Q: What does transition-state theory on optB88-vdW//r2SCAN+rVV10 give for the reaction O-H* + LaCp3 → O-La(C5H5)2* + CpH (LaCp3 = tris(cyclopentadienyl)lanthanum) at a full inhibitor layer of butanethiol (bound by BuSH + OH* → C4H9S* + H2O; 3.3 per nm²) on amorphous HfO2 with 6.7 OH per nm² (1.19 nm² cell, gas at 10 Pa) (remark: not checked against measurements; one patch of a glass that a learned potential made; the inhibitors move aside, over an unknown barrier; with estimated vibrations)?
A: The common logarithm of the net per-site reaction rate in s⁻¹ at 150 °C, competition from other reactions ignored is -7.2, the common logarithm of the net per-site reaction rate in s⁻¹ at 250 °C, competition from other reactions ignored is -5.2 and the common logarithm of the net per-site reaction rate in s⁻¹ at 350 °C, competition from other reactions ignored is -4.7.

Q: What does transition-state theory on r2SCAN+rVV10 give for the reaction [C8H17O3P]H* + RuO4 → [C8H17O3P]ORuO2(OH)* at a full inhibitor layer of octylphosphonic acid (bound by OctPO3H2 → PC8H18O3* + ½ H2; 5.4 per nm²) on clean Cu(111) surface (1.48 nm² slab cell, gas phase at 10 Pa) (remark: not checked against measurements; with estimated vibrations)?
A: The common logarithm of the net per-site reaction rate in s⁻¹ at 150 °C, competition from other reactions ignored is -7.1, the common logarithm of the net per-site reaction rate in s⁻¹ at 250 °C, competition from other reactions ignored is -5.7 and the common logarithm of the net per-site reaction rate in s⁻¹ at 350 °C, competition from other reactions ignored is -4.8.

Task: estimate the transition-state theory on ωB97M-V//r2SCAN+rVV10 result for the reaction Mo(NMe2)3* + H2 → MoH(NMe2)2* + HNMe2 on methylated amorphous SiO2 (a model of SiOCH), with 2.8 Si-CH3 and 1.4 OH per nm², carrying the product of O-H* + Mo(NMe2)4 → O-Mo(NMe2)3* + HNMe2 (1.45 nm² cell, gas at 10 Pa) (remark: not checked against measurements; a bond of the adsorbed molecule is much longer than in the gas; a structure isn't fully relaxed; one patch of a glass that a learned potential made; the reference surface isn't in its lowest form; the reference surface relaxed to a lower form; the slab may have a lower form).
Answer: common logarithm of the net per-site reaction rate in s⁻¹ at 150 °C, competition from other reactions ignored -10.4, common logarithm of the net per-site reaction rate in s⁻¹ at 250 °C, competition from other reactions ignored -8.0, common logarithm of the net per-site reaction rate in s⁻¹ at 350 °C, competition from other reactions ignored -6.4 and common logarithm of the net per-site reaction rate in s⁻¹ at 450 °C, competition from other reactions ignored -5.3

Task: estimate the transition-state theory on rev-vdW-DF2//r2SCAN+rVV10 result for the reaction [C4H9S]* + TiBr4 → Br* + [C4H9S]TiBr3 at a full inhibitor layer of butanethiol (bound by BuSH → C4H9S* + ½ H2; 5.7 per nm²) on clean Ru(0001) surface (1.57 nm² slab cell, gas phase at 10 Pa) (remark: not checked against measurements; from a constrained structure, not a true saddle; the top may be a constrained point on the way into the layer; with estimated vibrations).
Answer: common logarithm of the net per-site reaction rate in s⁻¹ at 250 °C, competition from other reactions ignored -26.6, common logarithm of the net per-site reaction rate in s⁻¹ at 400 °C, competition from other reactions ignored -20.7 and common logarithm of the net per-site reaction rate in s⁻¹ at 550 °C, competition from other reactions ignored -17.0

Q: What does transition-state theory on rev-vdW-DF2//r2SCAN+rVV10 give for the reaction C4H3S* + H2 → thiophene + H* at a full inhibitor layer of thiophene (bound by thiophene → C4H3S* + ½ H2; 3.9 per nm²) on clean (100) surface of TiN (1.78 nm² slab cell, gas phase at 10 Pa) (remark: r2SCAN+rVV10 missed its lab check on layers' densities and losses; other bonds change too)?
A: The common logarithm of the net per-site reaction rate in s⁻¹ at 150 °C, competition from other reactions ignored is -3.2, the common logarithm of the net per-site reaction rate in s⁻¹ at 250 °C, competition from other reactions ignored is -2.2, the common logarithm of the net per-site reaction rate in s⁻¹ at 350 °C, competition from other reactions ignored is -1.5 and the common logarithm of the net per-site reaction rate in s⁻¹ at 450 °C, competition from other reactions ignored is -1.0.

Task: estimate the transition-state theory on rev-vdW-DF2//r2SCAN+rVV10 result for the reaction Hf(NMe2)4 → Hf(NMe2)3* + NMe2* (Hf(NMe2)4 = tetrakis(dimethylamido)hafnium) at a full inhibitor layer of aniline (bound by aniline → C6H6N* + ½ H2; 3.5 per nm²), less one molecule per cell, on W(110), with half a layer of O in threefold hollows (2×1) (1.70 nm² cell, gas at 10 Pa) (remark: not checked against measurements; from a constrained structure, not a true saddle; the product can fall back, so it assumes a further step that takes 1 s; with estimated vibrations).
Answer: common logarithm of the net per-site reaction rate in s⁻¹ at 150 °C, competition from other reactions ignored -19.6, common logarithm of the net per-site reaction rate in s⁻¹ at 250 °C, competition from other reactions ignored -19.7 and common logarithm of the net per-site reaction rate in s⁻¹ at 350 °C, competition from other reactions ignored -19.8